DFT results

Calculations on TaNbV2C2 [P3m1] with DFT-PBEsol yield an electronic density of states near the Fermi level (within about 0.2 eV) of 0.481 states/eV per atom, an arithmetic mean of the Voigt and Reuss shear moduli of 90.73 GPa, a polycrystalline Young's modulus (Hill) of 241.7 GPa, a C11 of 452.2 GPa, a C12 of 147.5 GPa and a C13 of 127.4 GPa.

Calculations on Sn₃Zn₇ [No. 12] with DFT-HSE06 yield an electronic density of states near the Fermi level (within about 0.2 eV) of 0.299 states/eV per atom.

Calculations on GaNiMo [No. 107] (at the lattice parameters of TaNiGa) with r2SCAN+rVV10 yield an electronic density of states near the Fermi level (within about 0.2 eV) of 0.639 states/eV per atom, a mean Fermi speed of 3.720 10⁵ m/s, a directionally averaged bare plasma frequency of 4.702 eV, an intraband plasma frequency ω_p (E ∥ ab) of 5.080 eV, a bare c-axis plasma frequency ω_p,c of 3.836 eV and a ρ_0λ averaged over transport directions of 10.30 10⁻¹⁶ Ω m².

With WC, we obtain for SnFe₂Mn [No. 225] (remark: not the ground state) an electronic density of states near the Fermi level (within about 0.2 eV) of 1.157 states/eV per atom, a mean Fermi speed of 1.345 10⁵ m/s, a spin polarisation in the vicinity of the Fermi level of 87.49 % and a maximum atom-resolved spin moment of 2.629 μ_B.

Calculations on Y₂BaSi₆ [No. 166] with r2SCAN-L (remark: doubtful) yield an electronic density of states near the Fermi level (within about 0.2 eV) of 0.526 states/eV per atom.

With DFT-PBEsol, we obtain for CoW [Pm-3m] (remark: not the ground state) an electronic density of states near the Fermi level (within about 0.2 eV) of 1.816 states/eV per atom, a spin polarisation in the vicinity of the Fermi level of -38.57 % and a maximum atom-resolved spin moment of 1.278 μ_B.

Calculations on C54 TiSi2 [Fddd] (+2.4% uniaxial strain along [001]) with SCAN+rVV10 yield an electronic density of states near the Fermi level (within about 0.2 eV) of 0.362 states/eV per atom and a σ (uniaxial, tension positive) of 8.581 GPa.

Calculations on Pd₃NaB [No. 191] with DFT-r2SCAN yield an electronic density of states near the Fermi level (within about 0.2 eV) of 0.194 states/eV per atom.

Calculations on HfCuSn [F-43m] with DFT-HSE06 yield an electronic density of states near the Fermi level (within about 0.2 eV) of 0.404 states/eV per atom, a mean Fermi speed of 7.056 10⁵ m/s, an arithmetic mean of the Voigt and Reuss shear moduli of 58.87 GPa, a polycrystalline Young's modulus (Hill) of 151.2 GPa, a C11 of 199.4 GPa and a C12 of 75.35 GPa.

Calculations on Pt₂NbS₆ [No. 12] with r2SCAN+rVV10 yield an electronic density of states near the Fermi level (within about 0.2 eV) of 0.527 states/eV per atom.

With DFT-r2SCAN, we obtain for MoW₂GeC₄ [No. 156] (at the lattice parameters of W₂MoSiC₄) an electronic density of states near the Fermi level (within about 0.2 eV) of 0.457 states/eV per atom.

Calculations on AgSr₂ [No. 58] with r2SCAN+SOC yield an electronic density of states near the Fermi level (within about 0.2 eV) of 0.684 states/eV per atom.